Calculated properties

the intermediate in the aqueous cleavage of the Sc-N bond of ScF2(H2O)-NHSc(OH)2(H2O) (a cluster model of ScN) by H3PO4 (3 further explicit waters, etchant at 1 mol/L, a path on which the metal first binds the new group; at this point: with the bond whole and a new group other than water on the metal) was studied in ωB97M-V/SMD//B3LYP-D4, where its Sc-N Wiberg bond order (bond to the leaving group) equals 0.47, its IAO net charge q(Sc) of the central atom equals 1.39 e and its partial charge on the leaving nitrogen from intrinsic atomic orbital analysis equals -0.99 e.